DFT results

Compound, Space group, Case, Method, Result
cubic IrCoTiHf, "F-43m, cubic", Ir-193 Mossbauer data, r2SCAN, isomer shift against Ir metal (Ir) 2.11 mm/s; quadrupole splitting (Ir) 0.00 mm/s
Sc2ZrIr, Pnma, 193Ir Mössbauer spectrum, r2SCAN, isomer shift against Ir metal (Ir) 2.96 mm/s